Computed values

Calculations on wurtzite AlN (space group P63mc) with GLLB-SC yield a hole mass (harmonic mean over directions) of 0.759 m_e.

With DFT-r2SCAN, we obtain for monoclinic Al3Ga4N8Sc (space group Pm) (uniaxial [100] strain of -3%) a hole mass (harmonic mean over directions) of 0.713 m_e, an energy relative to the unstrained cell of 8.909 meV/atom and a uniaxial stress, positive in tension of -8.105 GPa.

With DFT-PBEsol, we obtain for tetragonal ClIInNa (space group P4/mmm) a hole mass (harmonic mean over directions) of 0.137 m_e.

With DFT-PBE, we obtain for rhombohedral Al2In3N5 (space group R3m) (at the lattice parameters of In3Ga2N5) a hole mass (harmonic mean over directions) of 0.184 m_e.

Calculations on Tl6SiGeF14 (space group Cmmm) (at 3 GPa) with revPBE yield a hole mass (harmonic mean over directions) of 1.129 m_e.

Calculations on monoclinic Ge2O6Sn (space group C2) (at the lattice parameters of SnSi2O6) with DFT-PBEsol yield a hole mass (harmonic mean over directions) of 4.517 m_e.

With LAK, we obtain for tetragonal BaCaHf2O6 (space group P4/mmm) (remark: doubtful) a hole mass (harmonic mean over directions) of 1.305 m_e.

Calculations on rhombohedral CdCl2 (space group R-3m) with DFT (LDA) (remark: doubtful) yield a hole mass (harmonic mean over directions) of 1.275 m_e.